| crystal | system | theory | remark | result |
|---|---|---|---|---|
| the aqueous cleavage of the Hf-O bond of Hf(OH)3-OHf(OH)3 (a cluster model of HfO2) by HF | 2 further explicit waters, etchant at 1 mol/L, a path on which the metal first binds the new group | ωB97M-V/SMD//B3LYP-D4 | this method missed its lab check; the metal has fewer neighbors than in many solids, so may react far more easily than its film; the metal may hold too few waters; ωB97M-V's barriers on metals are below measured ones; forms with a further bridge, which can be much lower, were left out | Gibbs energy of activation at 25 °C taken as the largest increase from the reactants or any preceding minimum 53.6 kJ/mol; log10(k_Eyring/s⁻¹) per bond at 25 °C with 1 mol/L etchant 3.4 |
| the reaction Al(CH3)2Cl* → Al(CH3)2* + Cl* on Al/Ni-terminated NiAl(110) precovered with 7.5 CH3 per nm² | 0.94 nm² cell | rev-vdW-DF2 | this method missed its lab check on clean surfaces' barriers; the layer has a lower arrangement that the search missed; the barrier may be far too high, as the path may not begin at the reactant's lowest pose; the layer rearranges into a higher form than its reference, and a lower one may exist; any barrier to entering the layer is left out | transition-state energy referenced to the vapour-phase reactant 0.24 eV |